Computed values

tetragonal copper zinc gallium telluride CuZn$_{2}$GaTe$_{4}$ (I-42m); HSE06; calculated least direct gap 1.75 eV; calculated band gap with spin-orbit coupling 1.49 eV
rhombohedral sodium yttrium selenide NaYSe$_{2}$ (R-3m); HSE06; calculated least direct gap 3.73 eV; calculated band gap with spin-orbit coupling 2.53 eV